With HSE06, we obtain for NaCa4Nb3S12 (P21/c) a calculated band-gap energy of 3.1 eV.
With HSE06, we obtain for Na2TiO3 (C2/c) a calculated band-gap energy of 5.3 eV.
Calculations on Li2ZnAl2 (R-3m) with r²SCAN yield a calculated band-gap energy of 0.0 eV.
Calculations on AgInSiTe4 (Pc) with HSE06 yield a calculated band-gap energy of 1.8 eV.